First-principles data

Compound; Space group; Case; Theory; Remark; Result
strontium gadolinium copper selenide (SrGdCuSe3); Pnma, no. 62; (101)-oriented surface; HSE06, as a correction to r²SCAN+rVV10; -; "ionization energy I from DFT-HSE06 5.99 eV; HSE06 electron affinity of the most stable surface 4.12 eV"
Y6Nb3C8; P-31m; -; DFT (r2SCAN); -; "maximum local magnetic moment 0.03 μB; magnetization 0.04 T; absolute value of the spin polarization at E_F 17 %"
Al2CS; Pm; -; hybrid DFT (HSE06); -; calculated E_g (direct) 2.63 eV
Zr3Si2AsSe3; Pmmn; -; DFT (r2SCAN); -; cell volume per atom 19.0 Å³/atom
barium lead cadmium fluoride (BaPbCdF6); P3m1, no. 156; -; r²SCAN+U; -; enthalpy of formation -3.05 eV atom⁻¹
Sr2IrTaO6; P21/c; (011) surface; DFT (r2SCAN); may be polar; surface energy σ 1.63 J/m2
Sr3SnSeS3; Pm-3m; -; DFT (r2SCAN); -; enthalpy of formation -1.91 eV atom⁻¹
lutetium indium oxide (LuIn3O6); Ia-3, no. 206; -; DFT (r2SCAN); -; magnetization M 0.00 μB/atom
gallium aluminum oxide (Ga9Al7O24); P1, no. 1; -; DFT (r2SCAN); -; "modulus of elasticity in shear 90 GPa; tensile modulus 235 GPa"
stumpflite (PtSb); -; (11-20)-oriented surface; DFT (r2SCAN); -; vacuum work function 4.71 eV
hafnium nickel arsenide (HfNiAs); P6_3/mmc, no. 194; -; DFT (r2SCAN); -; magnetization M 0.00 μB/atom
cesium magnesium phosphide (CsMg4P3); P4/mmm, no. 123; (001)-oriented surface; DFT (r2SCAN); may be polar; surface energy σ 0.70 J/m2
Tm2MgCS2; P-3m1; -; r²SCAN+rVV10; -; decomposition energy ΔE_d (compound minus competing phases) 10 meV/atom
NaAgBeGeO4; Pc, no. 7; -; hybrid DFT (HSE06); -; enthalpy of formation -1.72 eV atom⁻¹
Fe5Zn; P4/mmm; -; DFT (r2SCAN); -; enthalpy of formation 0.02 eV atom⁻¹
intermetallic Th3IrIn5; P-62m, no. 189; neutral indium vacancy (VIn); DFT (r2SCAN); -; net magnetic moment of the vacancy supercell relative to the pristine supercell 0.00 μB